First-principles data

With EAM (force field), we obtain for TaW₅ (Cmmm) a V/N of 16.1 Å3/atom.

Calculations on MgSnTe₂ (R3̄m) (at 2 GPa) with HISS yield a V/N of 28.1 Å3/atom.